Calculations on an O atom (of a hydroxyl; neighbours Zn at 2.03 Å (which has 4 O), Zn at 2.05 Å (4 O), In at 2.47 Å (6 O); H at 0.968 Å; 0.97 Å from the defect) at interstitial H (charge +1; as a hydroxyl; nearest metals Zn at 2.5 Å, Zn at 2.5 Å, In at 2.8 Å, Zn at 3.4 Å and In at 3.5 Å) in low-density a-InGaZnO4 (ρ = 5.53 g/cm³) with HSE06 on r2SCAN geometries (remark: such values missed their lab check; a learned potential made the glass) yield a ¹⁷O C_Q of -6.75 MHz and a quadrupolar asymmetry of 0.35.